CsRbLu₂Se₄ (space group C2/m) was studied in DFT-PBE, where its hole effective mass m_h* harmonically averaged over directions equals 0.401 m0, its Voigt–Reuss–Hill shear modulus equals 22.56 GPa and its Young's modulus E in the Hill approximation equals 56.07 GPa. Within rev-vdW-DF2, the (010) surface of NbWGe2Si2 (space group Cm) (6.6 Å film) (remark: doubtful: it includes the strain energy of another functional's geometry) is found to have a surface energy σ of 2.37 J m⁻². Mg₂GeSiN₄ (space group Pc) was studied in r2SCAN+D3(BJ), where its calculated largest energy gap near the Fermi level equals 4.169 eV and its calculated energy gap between occupied and unoccupied states equals 4.169 eV. Within optB88-vdW, the B(C) defect (site 6 of 8) in HfSiC₂ (space group P1) (1 of 16 replaced) (remark: doubtful: the moment doesn't fit the electron count, so bands are partly filled on this k-mesh) is found to have a calculated largest energy gap near the Fermi level of 0.263 eV and a calculated energy gap between occupied and unoccupied states of 0.000 eV. Within Stillinger-Weber (force field), the (010) Cd₃SeTe₂ surface (space group Imm2) (thickness t = 13.8 Å) is found to have a surface energy σ of 0.61 J m⁻². Within DFT-PBE, BaSr₂HfTi₂O₉ (space group P-3m1) is found to have a mass density of 6.176 g/cm³, an average nearest-neighbor distance of 2.155 Å, an a of 5.701 Å, a cell parameter along the c axis of 6.981 Å, an average distance between Ba and its 12 nearest neighbours of 2.857 Å and an average distance between Sr and its 12 nearest neighbours of 2.848 Å. The neutral V(Zn) defect (next to 3 S and 1 Se) in Zn₂SSe (space group P3m1) (+3% biaxial (0001) strain, 36-atom supercell, elemental reference states) was studied in SevenNet-l3i5 (machine-learned potential), where its formation energy equals 3.13 eV. Within DFT-PBEsol, the (100) KNi₂Se₂ surface (space group I4/mmm) (thickness t = 5.8 Å) is found to have a density of states within about 0.2 eV of the Fermi energy of 1.177 states/eV per atom. Within DFT-PBEsol, a thin (110)-oriented layer of ZrSi₂ (zirconium disilicide) (ca. 7 Å thick, outermost zirconium exchanged for tantalum) is found to have a vacuum work function of 3.92 eV. Within vdW-DF-cx, a two-dimensional structure of Hf₂TiSnS₈ (space group Cm) (1-layer) (remark: doubtful: it includes the strain energy of another functional's geometry) is found to have a formation energy per atom of -1.30 eV atom⁻¹. The Br(Se) defect (site 4 of 4) in Pt₃S₂Se₄ (space group P3m1) (x_Br = 6.25%) was studied in PBE+D3(BJ), where its a equals 3.711 Å, its cell parameter along the c axis equals 14.39 Å, its mean dopant–neighbour distance over the 3 closest atoms equals 2.616 Å and its volume change per atom equals 1.008 %. Within PBE+D3(BJ), a two-dimensional structure of MoSSe (space group P-3m1) (4 layers thick) is found to have an average nearest-neighbor distance of 2.445 Å, a thickness t measured between outermost atomic centres of 22.02 Å and a mean spacing of neighbouring layers of 6.276 Å. the (010) AuCuSn₈ surface (space group C222) (thickness t = 11.6 Å) was studied in DFT-PBEsol, where its average nearest-neighbor distance equals 2.736 Å, its film thickness t from the outermost nuclear positions equals 8.585 Å and its shortest interatomic distance equals 2.679 Å. Within DFT-PBEsol, In₂GaP₂As (space group P3m1) is found to have an a of 4.092 Å and a cell parameter along the c axis of 20.26 Å. the (100) LiCuS₂ surface (space group Pnnm) (thickness t = 11.7 Å) was studied in HSEsol, where its E_vac − E_CBM equals 5.26 eV. Within DFT (LDA), the Ge(Si) defect in La₃Si₂ (space group P4/mbm) (1 of 12 replaced) is found to have a density of states within about 0.4 eV of the Fermi energy of 1.026 states/eV per atom. the (11-20) TlBiSeTe surface (space group R3m) (thickness t = 4.3 Å) was studied in GLLB-SC, where its calculated E_g (direct) equals 2.324 eV. The neutral Hᵢ defect in MoAs₂ (molybdenum diarsenide) (space group I4/mmm) (supercell of 27 atoms) was studied in PBE+D3(BJ), where its greatest distance moved by any host atom equals 0.063 Å. Within DFT-PBEsol, SrPb2F6 (space group P-3m1) is found to have an elastic stiffness constant C44 of 28.68 GPa, a highest Γ-point phonon frequency of the simulation cell of 316.7 1/cm, a ν_H of 0.340, a longitudinal wave velocity of the polycrystalline aggregate of 4.035 km/s, a S-wave velocity of the polycrystalline material of 1.987 km/s and an elastic-constant Debye temperature T_D of 259.8 K. Within DFT-r2SCAN, the (010) surface of orthorhombic Cu2GeSe3 (space group Imm2) (5.9 Å film) (remark: doubtful: it includes the strain energy of another functional's geometry) is found to have a surface energy σ of 0.34 J m⁻². fluorite-type LuH2 (space group Fm-3m) was studied in DFT (LDA), where its density of states within about 0.4 eV of the Fermi energy equals 0.198 states/eV per atom. Ge₄S₂TeSe (space group Pm) was studied in rVV10, where its Voigt–Reuss–Hill shear modulus equals 14.01 GPa, its Young's modulus E in the Hill approximation equals 36.04 GPa, its highest Γ-point phonon frequency of the simulation cell equals 283.8 1/cm and its ν_H equals 0.286. The La(Ba) defect (site 3 of 3) in Ba₄Nb₂O₉ (space group P6₃/m) (1 of 8 replaced) was studied in DFT (LDA) (remark: doubtful), where its total spin moment per cell equals 0.006 Bohr magnetons and its largest on-site spin moment equals 0.001 Bohr magnetons. Within r2SCAN+D3(BJ), the (001) surface of LaSbO4 (space group Pbcn) (7.7 Å film) is found to have an E_vac − E_CBM of 3.67 eV. The (110) facet of LiF (lithium fluoride) (thickness t = 9.9 Å) was studied in HSE06@PBE, where its calculated bandgap energy equals 8.07 eV. Experiment gives bulk LiF (Fm-3m) a band gap of 14.2 eV (bulk). the (010) HfZr₅N₆ surface (space group C2/m) (thickness t = 9.6 Å) was studied in DFT-PBE, where its density of states within about 0.2 eV of the Fermi energy equals 0.319 states/eV per atom. The Br(S) defect in cubic cadmium sulfide (space group F-43m) (1 of 16 replaced) was studied in DFT-PBE (remark: doubtful), where its substitution energy equals 0.47 eV. Fe₂CoPt₂Mn₃ (space group C2/m) was studied in DFT-r2SCAN (remark: doubtful: it includes the strain energy of another functional's geometry), where its formation energy per atom equals -0.14 eV atom⁻¹. rhombohedral bismuth selenide was studied in PBE0@PBE, where its calculated bandgap energy equals 0.94 eV. Experiment gives Bi2Se3 (R-3m) a band gap of 0.3 eV (298 K). alpha-cristobalite SiO2 (space group P41212) was studied in vdW-DF-cx, where its calculated bandgap energy equals 5.49 eV. When SiO2 (phase not stated) is measured, the band gap is 9.0 eV (300 K). Within DFT-PBEsol, WIrO₄ (space group Cmmm) is found to have an a of 6.541 Å, a b lattice parameter of 6.688 Å, a cell parameter along the c axis of 3.015 Å, a mass density of 11.08 g/cm³, an average nearest-neighbor distance of 1.970 Å and a shortest interatomic distance of 1.929 Å. Within DFT-r2SCAN, the neutral Siᵢ defect in Co₄NiSi₁₀ (space group C2/m) (supercell of 45 atoms) is found to have a density of states within about 0.4 eV of the Fermi energy of 0.204 states/eV per atom.